DFT results

With r²SCAN+rVV10, we obtain for the band of the antisymmetric N-C stretch of CH3 bonded to N (mixed with the rock of CH3 bonded to N; 2 modes per cell) at the reacting site after the step O-SiMe3* + SiH(NMe2)3 → O-SiH(NMe2)2* + SiMe3(NMe2) (earlier: SiMe3(NMe2) binds at O-H and loses NMe2 as HNMe2) on hydroxylated α-cristobalite SiO2(101) (single silanols, 4.9 OH/nm²) (1.6 nm² surface cell) (remark: the product may have lower forms) an average bond length for the stretching mode of 1.457 Å, a bond-projected interatomic force constant in Cartesian coordinates of 20.5 eV/Å² and an assigned motion's contribution to the vibrational band of 66 %.

Calculations on the band of the free N-H stretch of hydrogen-bonded NH2 bonded to Hf and Si (the lower in wavenumber of 2 such; one mode per cell) at the reacting site after the step N-HfCl(NH2)2* + NH3 → N-Hf(NH2)3* + HCl (earlier: HfCl4 binds at N-H and loses Cl as HCl, then NH3 replaces the grafted group's Cl with NH2, releasing HCl (twice)) on β-Si3N4(0001) with surface densities of 6.0 nm⁻² for NH2 and 6.0 nm⁻² for NH (1.5 nm² surface cell) with PBEsol (remark: the product may have lower forms) yield an average bond length for the stretching mode of 1.028 Å.